DFT results

Compound & Symmetry & Case & Functional & Remark & Result \\
\hline
C & Fd-3m & B on C's site next to Mg on C's site, charge 0, spin 1/2, about Cs symmetry, nucleus: C with 4 C at 1.53 to 1.55 Å, 2.34 Å from the atom with the most spin, mean of 2 alike & r2SCAN on HSE06 geometries & - & spin-up minus spin-down electron count in the atom's Voronoi cell 0.038 electrons \\
Al(iPr-amd)(CH3)2 adsorbed on Al-terminated NiAl(100) & - & iPr-amd: N,N'-diisopropylacetamidinate & detailed balance with unit sticking on r2SCAN+rVV10//rev-vdW-DF2 & the same calculation in rev-vdW-DF2 missed its lab check on binding energies; some starts fell apart, so it may be short-lived & log₁₀ of the desorption rate coefficient in s⁻¹ at 200 °C -4.7; log₁₀ of the desorption rate coefficient in s⁻¹ at 300 °C -0.1; log₁₀ of the desorption rate coefficient in s⁻¹ at 400 °C 3.2 \\
gaseous LaEt2(OH)⁻ & - & doublet, anion of: diethyl(hydroxo)lanthanum & ωB97X-D3(BJ) & - & E$_{ZPE}$ 3.702 eV \\
one Cl atom on free-standing monolayer h-BN with a single B vacancy whose 3 rim atoms are replaced by O & - & as landed & HSE06-D3(BJ) on r2SCAN+rVV10 geometries & - & total magnetic moment 1 μ_B; calculated band gap at Γ for a periodic sheet of 71 atoms 1.87 eV \\
reactant complex of the gas-phase abstraction Cu(P(CH3)3)Cp + OH → Cu(P(CH2)(CH3)2)Cp + H2O & - & multiplicity: doublet & ωB97X-D3(BJ) & - & entropy change from the isolated reactants at 298 K and 1 bar -133.1 J/(mol K); Cu···O separation in the additional bonding contact between the reactants 1.88 angstrom; Cu–O Mayer BO (additional inter-reactant bond) 0.87; net Hirshfeld charge on the first reactant moiety 0.41 e; N$_α$ − N$_β$ on the first reactant fragment 0.87 \\
α-cristobalite SiO2(101) with 4.9 single silanols per nm² & - & C atom (bonded to 3 H and In; one of 2 alike) of intact adsorbed InMe2(OiPr), coverage 0.61 per nm² & PBEsol ΔSCF on r2SCAN+rVV10 geometries & its lab check passed, but had no case like this; at best metastable, as a reacted form is lower & BE(C 1s) relative to E$_{vac}$ of the surface prior to adsorption (single-line experimental calibration) 289.41 eV \\
bond scission in SiCl$_3$CH$_3$* to give CH$_3$* and SiCl$_3$* on NiSi(010) with a mixed Ni–Si termination (axis convention b < a < c) & - & - & optB88-vdW//rev-vdW-DF2 & the same calculation in rev-vdW-DF2 missed its lab check; a lower path, on which other bonds change too, may exist; only an estimate, as no saddle converged & E$_a$ from the adsorbed reactant 1.70 eV; transition-state energy relative to the gas-phase reactant 1.17 eV \\
Al$_2$O$_3$ on InGaZnO$_4$ (both amorphous) & - & Ga atom (bonded to 4 O at 1.80 to 2.01 Å and 1 F at 2.04 Å; bonded to the added F; 5.3 Å into the amorphous InGaZnO4 from the interface) at an O vacancy with added F (charge +1; 6.3 Å into the amorphous InGaZnO4 from the interface) in a stack & r2SCAN ΔSCF on HSE06 geometries & atoms' shifts narrowly missed their lab check; one small model of the interface & Ga 2p core-level shift (CLS) referenced to the same atom in the defect-free cell 0.56 eV \\
hydroxylated α-Al2O3(1-102), with 4.1 terminal OH and 4.1 bridging OH per nm² & - & band of the bend of OH bonded to three Al (the higher in wavenumber of 2 such; 3 modes per cell) at the reacting site before the step O-H* + SiMe3(NMe2) → O-SiMe3* + HNMe2, 1.2 nm² cell & rev-vdW-DF2 & not checked against measurements & IR intensity per cell from the dynamic dipole normal to the surface 5.0 km/mol \\
the reaction SiHOC(CH3)(CHC(CH3)(O))* → SiOC(CH3)(CHC(CH3)(O))* + H* on Ir(100) & - & - & optB88-vdW//rev-vdW-DF2 & not checked against measurements & Δ$_r$E for separately adsorbed species -0.28 eV \\
Ni$_2$Al$_3$ intermetallic & #164 & rhenium diffusion via vacancies, at a Ni lattice site with a paired Ni vacancy, rich limits bounded by the pure elements or by spontaneously forming vacancies, no competing compounds included & PBEsol on r2SCAN geometries & the same calculation in r2SCAN missed its lab check; diffusion in real samples may be far faster & diffusion activation energy at the equilibrium vacancy concentration under Ni-rich conditions 4.21 eV; diffusion activation energy at the equilibrium vacancy concentration under Al-rich conditions 2.66 eV \\
a bilayer of MoSSe (S-Mo-Se from the bottom) on MoSSe (Se-Mo-S from the bottom) in AbA BcB stacking & - & under a vertical pressure of 8 GPa, sites lettered from the bottom, anions in capitals & HSE06 on r2SCAN+rVV10 geometries & not checked against measurements & E$_{VBM}$(Γ) − E$_{vac}$ (top side) -4.619 eV; layer 1 character of the valence-band maximum (bottom layer = 1) 46 %; layer 2 character of the valence-band maximum (bottom layer = 1) 54 %; energy of the conduction band bottom at K with the top-side vacuum level set to zero -3.881 eV; contribution of layer 1 from the bottom to the conduction band minimum 100 %; contribution of layer 2 from the bottom to the conduction band minimum 0.00 % \\